Computed values

We ran TASK on Ga3AlSb4 (space group I-42m) and found that its calculated TASK band gap indirectness (E_dir − Eg) is 0.08 eV.